Simulation summary

Crystal	Case	Functional	Remark	Quadrupole interaction constant C_Q of the ⁷¹Ga nucleus [MHz]	EFG asymmetry parameter η
amorphous In-Ga-Zn oxide (In:Ga:Zn = 4:1:1)	Ga atom (neighbours O at 1.80, 1.83 and 1.90 Å; H at 1.69 Å; nearest metal Zn at 2.87 Å; 1.6 Å from the defect) at an O vacancy holding one H (charge +1; as H on metal; the missing O was bonded to 2 In, 1 Ga and 1 Zn; nearest metals Ga at 1.6 Å, Zn at 2.1 Å, In at 2.4 Å, In at 2.5 Å and Ga at 3.2 Å)	HSE06 on r²SCAN geometries	such values missed their lab check; a learned potential made the glass	24.2	0.77
amorphous Ga-Zn-O with Ga:Zn = 2:1	Ga atom (bonded to 4 O; 3.77 Å from the defect) at an O vacancy (charge +2; the missing O was bonded to 3 Ga; nearest metals Ga at 1.9 Å, Ga at 1.9 Å, Ga at 2.1 Å, Ga at 3.2 Å and Zn at 3.5 Å)	r2SCAN meta-GGA	such values missed their lab check; a learned potential made the glass; includes a lasting rearrangement of the glass	-10.7	0.24